First-principles data

compound, space group, method, result
C18H12F4MnN2O6, P-1, r2SCAN+rVV10, opposite-spin valence band edge below the VBM 1.80 eV; CBM offset between the two spin channels 0.02 eV
Ca2LaS4Sr, P2/m, DFT (r2SCAN), intensity reflection coefficient at 450 nm 11 %; intensity reflection coefficient at 550 nm 7 %; intensity reflection coefficient at 633 nm 6 %; intensity reflection coefficient at 650 nm 7 %
LaRh2Ge2, P4/nmm, DFT (r2SCAN), N(EF) 0.57 per eV per atom
F12GeS2, Pnnm, r2SCAN+rVV10, n(F 2p) per atom summed over filled states 5.3; occupied F 2p band centre relative to the VBM -3.12 eV
Br6Li2MnNa, P1, r2SCAN+U+rVV10, hole effective mass at 20° from the normal to the ac plane 2.9 m₀; mh* at 19° from [1−1−1] 6.2 m₀; hole effective mass at 9 degrees from the crystallographic a direction 11 m₀
O2Sc2Te, P63/mmc, DFT (r2SCAN), N(EF) with SOC 0.04 per eV per atom
B2Ca3Rh7, R-3m, DFT (r2SCAN), principal EFG component Vzz at the B site -0.67 ×10²¹ V/m²; asymmetry parameter η of the B EFG tensor 0.00; size of the B NMR quadrupolar coupling CQ 0.658 MHz; highest nuclear quadrupole resonance frequency of boron 0.329 MHz
FeAsP, Pmn21, DFT (r2SCAN), average atomic basin volume of iron from Bader analysis 10.1 Å3; average atomic basin volume of arsenic from Bader analysis 16.3 Å3; average atomic basin volume of phosphorus from Bader analysis 15.0 Å3
C10H8Br4N2Pt, Pc, hybrid DFT (HSE06), computed Eg^dir 3.11 eV; computed E_gap with SO coupling 2.98 eV; computed minimum direct band gap with spin-orbit coupling 3.07 eV
PS2Se3Th6, C2/m, r2SCAN+rVV10, small-sphere absorption in water over the 400–700 nm range 41 μm²/μm³; small-sphere absorption in water over the 700–1350 nm range 3.9 μm²/μm³
Mg2Pd2Sr, I4/mmm, DFT (r2SCAN), mean Bader charge on strontium atoms 1.37 e; mean Bader charge on magnesium atoms 1.43 e; mean Bader charge on palladium atoms -2.12 e
Br6GePbRb2, P21/c, r2SCAN+rVV10, principal EFG component Vzz at the Rb site -1.29 ×10²¹ V/m²; asymmetry parameter η of the Rb EFG tensor 0.29; size of the Rb NMR quadrupolar coupling CQ 4.17 MHz; highest nuclear quadrupole resonance frequency of rubidium 2.11 MHz; principal EFG component Vzz at the Pb site 2.15 ×10²¹ V/m²; asymmetry parameter η of the Pb EFG tensor 0.27